transition-state theory on optB88-vdW//r2SCAN+rVV10 predicts that the reaction O-H* + Hf(NEtMe)4 → O-Hf(NEtMe)3* + HNEtMe (Hf(NEtMe)4 = tetrakis(ethylmethylamido)hafnium) at a full inhibitor layer of bis(dimethylamino)dimethylsilane (bound by SiMe2(NMe2)2 + H* → SiC4H12N* + C2H7N; 1.7 per nm²) on amorphous HfO2 with 6.7 OH/nm² (1.19 nm² cell, gas at 10 Pa) (remark: not checked against measurements; a surface atom is drawn up, over an unknown barrier; one patch of a glass that a learned potential made; with estimated vibrations) has a Arrhenius activation energy of desorption of the gaseous product (250 °C) of 0.42 eV and a log10 of the rate constant of desorption of the gaseous product in s⁻¹ (250 °C) of 10.8.